First-principles data

Crystal & Case & Method & Remark & Formation energy from bulk corundum (α, R$\bar{3}$c) and free H$_{2}$O molecules at 0 K [meV per cation] \\
\hline
isolated slab of 8 cation layers cleaved from bulk α-Al$_{2}$O$_{3}$ (corundum, R$\bar{3}$c) along the (0001) plane & indexing cell 4.8 Å × 4.8 Å × 13.0 Å, H$_{2}$O uptake of 1 per 20 Å² per side & r²SCAN on r²SCAN+rVV10 geometries & not checked against measurements & 82.7 \\